Calculated properties

Calculations on LaPd (Cmcm) ((001) top surface, current along [100], single crystal with fully diffuse surfaces) with r²SCAN + a Boltzmann size-effect model (remark: not checked against measurements; its bulk resistivity comes from a calculation that missed its lab check) yield an electrical resistivity as a 5 nm thin film at 295 K of 33.8 μΩ·cm, an electrical resistivity as a 10 nm thin film at 295 K of 28.5 μΩ·cm and an electrical resistivity as a 20 nm thin film at 295 K of 25.8 μΩ·cm.
With r²SCAN + a Boltzmann size-effect model, we obtain for PdCd (P4/mmm) ((111) top surface, current along [1-10], single crystal with fully diffuse surfaces) (remark: not checked against measurements; its bulk resistivity comes from a calculation that missed its lab check) an electrical resistivity as a 5 nm thin film at 295 K of 16.6 μΩ·cm, an electrical resistivity as a 10 nm thin film at 295 K of 10.8 μΩ·cm and an electrical resistivity as a 20 nm thin film at 295 K of 7.54 μΩ·cm.
With r²SCAN + spin-orbit coupling + a Boltzmann size-effect model, we obtain for L12 ScIr₃ (Pm-3m) (single-crystalline, specularity parameter p = 0, average over crystal orientations) (remark: not checked against measurements; its bulk resistivity comes from a calculation that missed its lab check) an electrical resistivity as a 5 nm thin film at 295 K of 35.4 μΩ·cm, an electrical resistivity as a 10 nm thin film at 295 K of 31.5 μΩ·cm, an electrical resistivity as a 20 nm thin film at 295 K of 29.7 μΩ·cm and an electrical resistivity as a 50 nm thin film at 295 K of 28.6 μΩ·cm.
Calculations on zirconium disilicide (Cmcm) ((111) single crystal, transport along [10-1], fully diffuse surface scattering (p = 0)) with r²SCAN + a Boltzmann size-effect model (remark: not checked against measurements; its bulk resistivity comes from a calculation that missed its lab check) yield an electrical resistivity as a 5 nm thin film at 295 K of 29.6 μΩ·cm, an electrical resistivity as a 10 nm thin film at 295 K of 21.7 μΩ·cm and an electrical resistivity as a 20 nm thin film at 295 K of 17.4 μΩ·cm.
With r²SCAN + a Boltzmann size-effect model, we obtain for CrB-type nickel monoboride ((110) single crystal, transport along [001], fully diffuse surface scattering (p = 0)) (remark: not checked against measurements; its bulk resistivity comes from a calculation that missed its lab check) an electrical resistivity as a 5 nm thin film at 295 K of 16.4 μΩ·cm, an electrical resistivity as a 10 nm thin film at 295 K of 12.4 μΩ·cm and an electrical resistivity as a 20 nm thin film at 295 K of 10.2 μΩ·cm.
Calculations on LuNi₄B (P6/mmm) (single-crystalline, specularity parameter p = 0, average over crystal orientations) with r²SCAN + spin-orbit coupling + a Boltzmann size-effect model (remark: not checked against measurements; its bulk resistivity comes from a calculation that missed its lab check) yield an electrical resistivity as a 5 nm thin film at 295 K of 41.2 μΩ·cm, an electrical resistivity as a 10 nm thin film at 295 K of 31.6 μΩ·cm, an electrical resistivity as a 20 nm thin film at 295 K of 26.4 μΩ·cm and an electrical resistivity as a 50 nm thin film at 295 K of 23.4 μΩ·cm.
With r²SCAN + a Boltzmann size-effect model, we obtain for Ni₂In₃ (P-3m1) (single-crystalline, (11-20) top surface, in-plane current with I ⟂ [0001], specularity parameter p = 0 at all surfaces) (remark: not checked against measurements; its bulk resistivity comes from a calculation that missed its lab check) an electrical resistivity as a 5 nm thin film at 295 K of 15.3 μΩ·cm, an electrical resistivity as a 10 nm thin film at 295 K of 11.5 μΩ·cm and an electrical resistivity as a 20 nm thin film at 295 K of 9.12 μΩ·cm.
Calculations on nickeline (NiAs) (P63/mmc) ((11-20) top surface, current along [0001], single crystal with fully diffuse surfaces) with r²SCAN + a Boltzmann size-effect model (remark: not checked against measurements; its bulk resistivity comes from a calculation that missed its lab check; the lattice has imaginary phonons at 295 K in one or more functionals) yield an electrical resistivity as a 5 nm thin film at 295 K of 23.2 μΩ·cm, an electrical resistivity as a 10 nm thin film at 295 K of 18.4 μΩ·cm and an electrical resistivity as a 20 nm thin film at 295 K of 15.9 μΩ·cm.
Calculations on CrB-type scandium monosilicide (Cmcm) ((100) single crystal, transport along [001], fully diffuse surface scattering (p = 0)) with r²SCAN + a Boltzmann size-effect model (remark: not checked against measurements; its bulk resistivity comes from a calculation that missed its lab check) yield an electrical resistivity as a 5 nm thin film at 295 K of 11.7 μΩ·cm, an electrical resistivity as a 10 nm thin film at 295 K of 10.2 μΩ·cm and an electrical resistivity as a 20 nm thin film at 295 K of 9.40 μΩ·cm.
Calculations on CaZn₅ (P6/mmm) ((11-20) single crystal, transport along [0001], fully diffuse surface scattering (p = 0)) with r²SCAN + a Boltzmann size-effect model (remark: not checked against measurements; its bulk resistivity comes from a calculation that missed its lab check) yield an electrical resistivity as a 5 nm thin film at 295 K of 15.2 μΩ·cm, an electrical resistivity as a 10 nm thin film at 295 K of 12.3 μΩ·cm and an electrical resistivity as a 20 nm thin film at 295 K of 10.7 μΩ·cm.
With PBEsol + a Boltzmann size-effect model, we obtain for L21 MgNi₂Sn (single-crystalline, specularity parameter p = 0, average over crystal orientations) (remark: not checked against measurements; its bulk resistivity comes from a calculation that missed its lab check) an electrical resistivity as a 5 nm thin film at 295 K of 16.7 μΩ·cm, an electrical resistivity as a 10 nm thin film at 295 K of 12.7 μΩ·cm, an electrical resistivity as a 20 nm thin film at 295 K of 10.5 μΩ·cm and an electrical resistivity as a 50 nm thin film at 295 K of 9.01 μΩ·cm.
With r²SCAN + a Boltzmann size-effect model, we obtain for L12 VIr₃ (single-crystalline, (111) top surface, in-plane current with I ⟂ [10-1], specularity parameter p = 0 at all surfaces) (remark: not checked against measurements; its bulk resistivity comes from a calculation that missed its lab check) an electrical resistivity as a 5 nm thin film at 295 K of 21.8 μΩ·cm, an electrical resistivity as a 10 nm thin film at 295 K of 16.4 μΩ·cm and an electrical resistivity as a 20 nm thin film at 295 K of 13.5 μΩ·cm.
Calculations on C49 hafnium disilicide (Cmcm) (single-crystalline, (011) top surface, in-plane current with I ⟂ [100], specularity parameter p = 0 at all surfaces) with r²SCAN + a Boltzmann size-effect model (remark: not checked against measurements; its bulk resistivity comes from a calculation that missed its lab check) yield an electrical resistivity as a 5 nm thin film at 295 K of 80.3 μΩ·cm, an electrical resistivity as a 10 nm thin film at 295 K of 58.8 μΩ·cm and an electrical resistivity as a 20 nm thin film at 295 K of 46.8 μΩ·cm.
Calculations on orthorhombic rhodium silicide (single-crystalline, (101) top surface, in-plane current with I ⟂ [010], specularity parameter p = 0 at all surfaces) with r²SCAN + a Boltzmann size-effect model (remark: not checked against measurements; its bulk resistivity comes from a calculation that missed its lab check) yield an electrical resistivity as a 5 nm thin film at 295 K of 193 μΩ·cm, an electrical resistivity as a 10 nm thin film at 295 K of 168 μΩ·cm and an electrical resistivity as a 20 nm thin film at 295 K of 155 μΩ·cm.
Calculations on Ti₂AlN MAX phase (single-crystalline, (10-11) top surface, in-plane current with I ⟂ [-12-10], specularity parameter p = 0 at all surfaces) with r²SCAN + a Boltzmann size-effect model (remark: not checked against measurements; its bulk resistivity comes from a calculation that missed its lab check) yield an electrical resistivity as a 5 nm thin film at 295 K of 35.5 μΩ·cm, an electrical resistivity as a 10 nm thin film at 295 K of 29.7 μΩ·cm and an electrical resistivity as a 20 nm thin film at 295 K of 26.6 μΩ·cm.
Calculations on MnP-type nickel monosilicide ((110) single crystal, transport along [001], fully diffuse surface scattering (p = 0)) with r²SCAN + a Boltzmann size-effect model (remark: not checked against measurements; its bulk resistivity comes from a calculation that missed its lab check) yield an electrical resistivity as a 5 nm thin film at 295 K of 18.5 μΩ·cm, an electrical resistivity as a 10 nm thin film at 295 K of 14.4 μΩ·cm and an electrical resistivity as a 20 nm thin film at 295 K of 12.1 μΩ·cm.